Computed values

GGA-PBEsol run on CdHgZnTe₃ in No. 44, (100) surface plane, 4.5 Å film finished: conduction band minimum below the vacuum level = 3.5 eV
r²SCAN run on chalcopyrite magnesium silicon phosphide, neutral Si-on-P antisite, 32-atom cell finished: cell spin magnetic moment = 1 μB, largest local spin magnetic moment μ_spin = 0.212 μB
r²SCAN+rVV10 run on Sc4Y3N7 in C2/m finished: computed widest band gap in the vicinity of the Fermi level = 0.407 eV, computed highest occupied to lowest unoccupied eigenvalue gap = 0.407 eV
optB88-vdW run on Zr₂SnPtS₈ in No. 12, ultrathin sheet, 1 layer (remark: doubtful) finished: directionally averaged hole effective mass (harmonic mean) = 0.600 mₑ
WC run on PdAuSn8 in C222, (010) surface, 17.6 Å film finished: work function Φ = 4.1 eV
r²SCAN0 run on MgCdS2 in P3m1, P substituting for S (next to 3 Cd and 1 Mg), 1 in 18 finished: computed widest band gap in the vicinity of the Fermi level = 1.815 eV, computed highest occupied to lowest unoccupied eigenvalue gap = 1.713 eV, cell spin magnetic moment = 1 μB, largest local spin magnetic moment μ_spin = 0.284 μB
GGA-PBE run on TaFe2 in Fd-3m finished: DOS within ~0.4 eV of EF = 1.211 states/eV per atom, spin polarization near EF = -12.30 %, largest local spin magnetic moment μ_spin = 1.342 μB
SevenNet-l3i5 (machine-learned potential) run on CoPtSi₄ in No. 166, (112̄0) surface plane, 7.7 Å film finished: γ_surf = 1.2 J/m2
HSE06@PBE run on Cs₂Tl₂Cl₃F₃ in No. 160, Si on the Tl site (site 1 of 2), 1 in 6 finished: computed widest band gap in the vicinity of the Fermi level = 1.545 eV, computed highest occupied to lowest unoccupied eigenvalue gap = 1.147 eV, cell spin magnetic moment = 1 μB, largest local spin magnetic moment μ_spin = 0.264 μB
MS2 run on Ca2Y2CAs2 in P-6m2, Se substituting for As, 12.5% Se (remark: doubtful) finished: DOS within ~0.4 eV of EF = 0.191 states/eV per atom
GGA-PBE run on In₂TeSe in No. 31 finished: volume = 32 Å³ per atom
GGA-PBEsol run on LaIrSi₃ in No. 107, neutral La vacancy, 25-atom cell finished: average displacement of first-nearest-neighbor atoms away from the defect site = -0.045 Å, max. displacement of host atoms = 0.098 Å
GGA-PBEsol run on PbAlGaO₄ in No. 9 finished: electron band mass = 1.03 mₑ
r²SCAN+rVV10 run on Pt2GeSi, (001) film, about 7 Å thick (on the ordered crystal's own axes) finished: DOS within ~0.2 eV of EF = 0.335 states/eV per atom
r²SCAN+D3(BJ) run on MoSSe in Cm, sheet, 4 layers (remark: doubtful) finished: conduction band minimum below the vacuum level = 4.3 eV
GGA-PBEsol run on HfTiN2 in P4/mmm, neutral Ti vacancy, 32-atom cell, from the pure elements finished: formation enthalpy = 2.9 eV
GGA-PBEsol run on Ni2CuZn in Fm-3m, (110) surface, 4.0 Å film finished: computed Eg = 0.0 eV
WC run on LaYAl₂O₆ in No. 155 finished: electron band mass = 1.23 mₑ
GGA-PBEsol run on Cu3Au-type NaPb₃, (111) surface plane, 14.0 Å film finished: γ_surf = 0.4 J/m2
GGA-PBEsol run on MoSTe, Br on the Te site in a sheet, 1 in 12 (remark: doubtful) finished: cell spin magnetic moment = 0.448 μB, largest local spin magnetic moment μ_spin = 0.073 μB
PBE0@PBE run on WSSe in P-3m1, sheet, 1 layer (remark: doubtful) finished: ionization potential = 5.6 eV
SevenNet-0+D3(BJ) (machine-learned potential) run on zinc blende aluminum nitride, C on the N site, 1 in 27 finished: energy of substitution = 4.0 eV
PBE+D3(BJ) run on HfSnS₄ in No. 164, Se on the S site (next to 3 Hf), 1 in 16 finished: lattice constant a = 3.639 Å, cell parameter along the c axis = 11.63 Å, average of the 3 shortest interatomic distances from the doping site = 2.670 Å, lattice volume change on a per-atom basis = 0.828 %
optB86b-vdW run on hcp palladium, (0001) surface plane, 4.6 Å film finished: DOS within ~0.2 eV of EF = 2.267 states/eV per atom
GGA-PBEsol run on RhNi₂Al₃ in No. 12, (001) surface plane, 12.4 Å film finished: average nearest-neighbor distance = 2.461 Å, z_max − z_min of the slab's atomic positions = 10.49 Å, shortest interatomic contact = 2.386 Å
PBEsol+D3(BJ)+U run on Zn3SSe2 in P3m1, neutral Zn vacancy (next to 1 S and 3 Se), 24-atom cell (remark: doubtful: the moment doesn't fit the electron count, so bands are partly filled on this k-mesh) finished: cell spin magnetic moment = 0.606 μB, largest local spin magnetic moment μ_spin = 0.086 μB
GGA-PBE run on PdAuIn₈ in No. 21 finished: mean interatomic distance between palladium and its 8 nearest neighbouring atoms = 2.818 Å
GGA-PBE run on InGaPSb in No. 160, (112̄0) surface plane, 4.3 Å film finished: conduction band minimum below the vacuum level = 3.7 eV
GFN1-xTB (tight binding) run on NbWS₄ in No. 187, Se on the S site (next to 3 Nb), 1 in 16 finished: DOS within ~0.4 eV of EF = 0.515 states/eV per atom
GGA-PBEsol run on tetragonal WSi2 in I4/mmm, (110) surface, 4.6 Å film finished: DOS within ~0.2 eV of EF = 0.711 states/eV per atom
GGA-PBEsol run on Sn₄GeSi₇ in No. 6, neutral Si vacancy (site 5 of 7), 24-atom cell, from the pure elements finished: formation enthalpy = 1.6 eV
PET-OMat-S (machine-learned potential) run on NbPt₂Si₃ in No. 26, neutral Si vacancy (next to 4 Nb and 2 Pt), 24-atom cell, from the pure elements finished: formation enthalpy = 2.4 eV